compound; space group; case; functional; remark; result
the gas-phase reaction Ti(NHtBu)(OMe)3 → Ti(NH2)(OMe)3 + Me2C=CH2; -; -; r²SCAN-D4//PBE0-D3(BJ); not checked against measurements; reaction enthalpy at 298 K 72.3 kJ/mol
monoclinic ZrO2; -; Si_Zr, lowest-energy configuration for each charge state; r²SCAN; "the supercell may bias an open shell's anisotropy; not checked against measurements"; "lowest principal value of the elastic dipole (positive if it expands the crystal) (charge -1, Fermi level at the valence band top) -0.8 eV; middle principal value of the elastic dipole (positive if it expands the crystal) (charge -1, Fermi level at the valence band top) 4.9 eV; highest principal value of the elastic dipole (positive if it expands the crystal) (charge -1, Fermi level at the valence band top) 8.2 eV"
pristine Ru(0001); -; "reaction Ru(EtCp)2 → C14H17Ru* + H* (by C-H scission; Ru(EtCp)2 = bis(ethylcyclopentadienyl)ruthenium) at a full inhibitor layer of CF3COOH (bound by CF3COOH → C2O2F3* + ½ H2; 6.3 per nm²), less one molecule per cell,, 1.57 nm² slab cell, gas phase at 10 Pa"; transition-state theory on r²SCAN+rVV10; "not checked against measurements; assumes that the H is carried off; the inhibitors move aside, over an unknown barrier; with estimated vibrations"; "log10 of the net rate per site in s⁻¹, ignoring competing reactions (150 °C) -10.0; log10 of the net rate per site in s⁻¹, ignoring competing reactions (250 °C) -8.4; log10 of the net rate per site in s⁻¹, ignoring competing reactions (350 °C) -7.3"
GaN; -; nearest-neighbor P_N–F_N pair, lowest-energy configuration for each charge state; DD-r²SCAN; not checked against measurements; "lowest principal value of the elastic dipole (positive if it expands the crystal) (charge 0) 13.9 eV; middle principal value of the elastic dipole (positive if it expands the crystal) (charge 0) 27.8 eV; highest principal value of the elastic dipole (positive if it expands the crystal) (charge 0) 33.8 eV"
Ag; Fm-3m, No. 225; free-standing 1.9 nm thick (111) film, 8-atomic-layer-thick film; PBEsol on rescaled r²SCAN geometries; not checked against measurements; "excess energy over the bulk crystal (0 K) 0.112 eV/atom; excess energy per nominal surface area (0 K) 1.01 J/m²"
OH-containing amorphous SiO2 (OH/Si molar ratio 1/6, cell composition Si36O75H6); -; one HCl molecule, lowest-energy site in one cell, centered 3.33 Å from the nearest atom of the pristine glass, shortest contact H–O 2.00 Å; r²SCAN+rVV10; "not checked against measurements; the glass is a bond-switching model"; "solution energy (from the free gas, negative if bound) -0.55 eV; zero-point correction to the solution energy 0.05 eV"
non-crystalline In–Ga–Zn oxide with [In]:[Ga]:[Zn] = 2:3:1; -; "O atom (bonded to 1 In and 2 Ga; 3.37 Å from the defect) at an O vacancy (charge +2; the missing O was bonded to 2 Ga and 1 Zn; nearest metals Zn at 1.6 Å, Ga at 2.4 Å, Ga at 2.7 Å, Zn at 3.5 Å and Ga at 3.5 Å)"; LAK on r²SCAN geometries; "such values missed their lab check; a learned potential made the glass"; quadrupole coupling C_Q of ¹⁷O 3.92 MHz
P21/c HfO2; -; polar-phase (011) in-plane lattice, ε∥ = -2%, this phase in its lowest-energy epitaxial orientation; r²SCAN+rVV10; not checked against measurements; energy relative to the polar Pca21 film -39.9 meV per formula unit
elementary step *SiN → *N + *Si on Mo(110); -; -; harmonic transition-state theory on optB88-vdW//rev-vdW-DF2; the same calculation in rev-vdW-DF2 missed its lab check on barriers; "log10 of the forward rate constant in s⁻¹ (200 °C) 9.7; log10 of the forward rate constant in s⁻¹ (300 °C) 10.2; log10 of the forward rate constant in s⁻¹ (400 °C) 10.6; log10 of the backward rate constant in s⁻¹ (300 °C, per site at unit coverages) 6.5"
parallel bilayer of WSi2N4 on MoSi2N4 in AbBcBbA CaAbAaC stacking; -; stacking listed bottom to top, anions in uppercase, layers strained to a common in-plane lattice constant; optB86b-vdW; not checked against measurements; "valence band maximum relative to the vacuum above -5.325 eV; conduction band minimum relative to the vacuum above -3.940 eV"
Al-doped 4H-SiC (P6₃mc, 1.0×10²¹ cm⁻³, 2.08% of Si sites substituted); -; charge-neutral periodic doping, hexagonal site bonded to 4 carbon atoms, cell fixed to the undoped r2SCAN lattice, dopant site symmetry 3m, no spin-orbit interaction; r²SCAN; "the same calculation in HSE06 missed its lab check; another form is close in energy, and other methods may prefer it"; "optical effective mass (undoped host with as many holes in rigid bands) 1.08 m_e; unscreened plasma energy (undoped host with as many holes in rigid bands) 1.13 eV"
reaction Ti(N(CH3)2)2(C2H5)Cl* → Ti(N(CH3)2)2Cl* + C2H5* on Al-terminated γ-TiAl(110); -; -; harmonic transition-state theory on RPBE//rev-vdW-DF2; may include the slab's own magnetism; "log10 of the forward rate constant in s⁻¹ (200 °C) 9.9; log10 of the forward rate constant in s⁻¹ (300 °C) 10.6; log10 of the forward rate constant in s⁻¹ (400 °C) 11.1; log10 of the backward rate constant in s⁻¹ (300 °C, per site at unit coverages) 2.7"
InGaZnO4 in the amorphous state; -; "O atom (neighbours Ga at 1.85 Å (which has 4 O), In at 2.12 Å (5 O), In at 2.15 Å (5 O); 3.6 Å from the defect) at an O vacancy (charge 0; the missing O was bonded to 3 In and 1 Ga; nearest metals Ga at 1.4 Å, In at 1.9 Å, In at 2.2 Å, In at 2.6 Å and Ga at 3.4 Å)"; HSE06 on r²SCAN geometries; "such values missed their lab check; a learned potential made the glass"; "quadrupole coupling C_Q of ¹⁷O 4.80 MHz; field-gradient asymmetry η 0.39"
Ta; Im-3m, No. 229; (112)[-1-11] shear loading, all other σij = 0; r²SCAN; past the first instability in r2SCAN; lowest phonon frequency (over a small supercell's wavevectors without the translations, negative if imaginary, at 17.5% shear strain) -0.76 THz
S at the coincidence interface of Cu(111) with O-terminated α-quartz SiO2(0001); -; one solute atom per 0.66 nm², matched at 4:1 surface cells, rotated by 0°, SiO2 strained by 2.8% and 2.8%; RPBE; "not checked against measurements; an idealized interface, with no sites tried inside the SiO2"; segregation energy from a substitutional site in bulk Cu (negative if bound) (most stable site) -0.99 eV
an O vacancy holding one H in amorphous In-Ga-Zn oxide (In:Ga:Zn = 5:1:3); -; 12 sampled sites that can trap electrons, Fermi level at the conduction band minimum; DD-PBE0; "a learned potential made the glass; not checked against measurements"; share of sites whose stable charge is +1 100 %